hydroxylated (101) surface of α-cristobalite SiO2, 4.9 OH nm⁻², all single silanols, reaction O-H* + SiMe3(NMe2) + NH3 → O-SiMe3* + HNMe2 + NH3 (first ligand exchange), 1.63 nm² supercell / rev-vdW-DF2//r2SCAN+rVV10 (remark: not checked against measurements) / co-adsorption energy of both molecules before reaction (negative if bound): -1.55 eV / reaction energy (from the separated reactants to the separated products): -0.84 eV / reaction energy (from the separated reactants to the separated products, at the best site found): -0.94 eV / reaction energy (from the separated reactants to the adsorbed products, before desorption): -2.10 eV / desorption energy of both gaseous products: 1.26 eV
Si(111) with one H bonded to every outermost Si atom, etch step (*Si)SiF3 + HF(g) + NH3(g) → *SiH + NH3(g) + SiF4(g) (HF breaking the last Si-Si back bond, with NH3 as the proton's relay; once the site has reacted with 2 HF), 1.15 nm² supercell / HSE06-D3(BJ)//r2SCAN+rVV10 with a CCSD(T) cluster correction (remark: not checked against measurements) / co-adsorption energy of both molecules before reaction (negative if bound): -0.79 eV / reaction energy (from the separated reactants to the separated products): -1.83 eV / reaction energy (from the separated reactants to the adsorbed products, before desorption): -2.22 eV / desorption energy of both gaseous products: 0.40 eV
Si0.5Ge0.5(100)-(2×1), with one H on each dimer atom, etch step (*Ge)2(*SiH)GeH + H2O(g) + H2O(g) → (*Ge)2(*SiH)Ge(OH) + H2(g) + H2O(g) (H2O replacing H, with a second H2O as the proton's relay), 1.22 nm² cell / ωB97M-V//r2SCAN+rVV10 (remark: not checked against measurements; one random arrangement of the alloy) / co-adsorption energy of both molecules before reaction (negative if bound): -0.67 eV / reaction energy (from the separated reactants to the separated products): 0.10 eV / reaction energy (from the separated reactants to the adsorbed products, before desorption): -0.51 eV / desorption energy of both gaseous products: 0.61 eV
β-Si3N4(0001) with 6.0 OH and 6.0 NH per nm², etch step (*N)2(*NH)Si(OH) + HF(g) + HF(g) → (*N)2SiF(OH)···*NH2 + HF(g) (HF adding across the Si-N back bond (to *NH), with a second HF as the proton's relay), 1.50 nm² cell / HSE06-D3(BJ)//r2SCAN+rVV10 with a CCSD(T) cluster correction (remark: not checked against measurements; the surface is metastable, as it has a lower form) / co-adsorption energy of both molecules before reaction (negative if bound): -1.00 eV / reaction energy (from the separated reactants to the separated products): 0.52 eV / reaction energy (from the separated reactants to the adsorbed products, before desorption): 0.00 eV / desorption energy of the gaseous product: 0.52 eV
hydrogen-terminated germanium (111) with one Ge-H bond per top-layer atom, etch step (*Ge)3GeH + HF(g) + HF(g) → (*Ge)3GeF + HF(g) + H2(g) (HF replacing H, with a second HF as the proton's relay), cell area 1.25 nm² / RPBE//r2SCAN+rVV10 (remark: not checked against measurements) / co-adsorption energy of both molecules before reaction (negative if bound): -0.11 eV / reaction energy (from the separated reactants to the separated products): -0.33 eV / reaction energy (from the separated reactants to the adsorbed products, before desorption): -0.53 eV / desorption energy of both gaseous products: 0.20 eV